According to DFT (r2SCAN), the (210) surface of ZrTiCo (Pnma) (no spin) has a work function of 3.99 eV. At the DFT (r2SCAN) level, Er$_{5}$Ni$_{3}$Al$_{3}$Ge$_{4}$(031) (Pmmn) (spin-restricted) shows a work function of 3.60 eV. According to DFT (r2SCAN), Zr$_{5}$Si$_{3}$B(11-22) (P6$_{3}$/mcm) has a work function of 3.57 eV. According to DFT (r2SCAN), Hf$_{2}$O(201) (Pnnm) has a work function of 3.10 eV.